NiF3 (R-3) by PBEsol => magnetization M 0.25 Bohr magnetons per atom
BiO$_2$Pr$_2$ (I4/mmm) by r2SCAN => magnetization M 0.80 Bohr magnetons per atom
Mn2Ni4Zn3 (C2/m), (110) surface, 9.9 Å film by PBEsol => magnetization M 0.91 Bohr magnetons per atom
Ba$_3$NiS$_4$ (R$\bar{3}$c) by r2SCAN => magnetization M 0.25 Bohr magnetons per atom
MnTiW$_2$(110) surface (F$\bar{4}$3m), 8.6 Å film by BLYP => magnetization M 0.22 Bohr magnetons per atom
nickel(II) metavanadate (NiV$_2$O$_6$) (C2/c), (001) slab, 8.0 Å film by HSE06 => magnetization M 0.22 Bohr magnetons per atom
Nb2Mn3Si (P63/mmc) by HSE06 => magnetization M 1.45 Bohr magnetons per atom
Co$_5$Nb(100) surface (Cmmm), 3.6 Å film by r2SCAN => magnetization M 1.26 Bohr magnetons per atom
Ge$_6$MoVW(100) surface (Fmm2), 9.3 Å film by WC => magnetization M 0.12 Bohr magnetons per atom
RuCo2Ni3Cu2 (C2/m) by PBEsol => magnetization M 0.56 Bohr magnetons per atom
AsFeK(100) surface (P4/nmm), 9.6 Å film by LDA => magnetization M 0.44 Bohr magnetons per atom
As$_2$CoO$_6$ (P$\bar{3}$1m) by LDA+U (remark: not the ground state) => magnetization M 0.33 Bohr magnetons per atom
Au$_6$CrPd$_2$(001) surface (C2/m), 18.2 Å film by r2SCAN (remark: not the ground state) => magnetization M 0.46 Bohr magnetons per atom
half-Heusler BiHoPd by PBEsol => magnetization M 1.23 Bohr magnetons per atom
Ag$_2$BaS$_4$V (I222) by HSE06 => magnetization M 0.12 Bohr magnetons per atom
WTi2O6 (P-31m), (10-10) surface, 17.2 Å film by HSE06 => magnetization M 0.22 Bohr magnetons per atom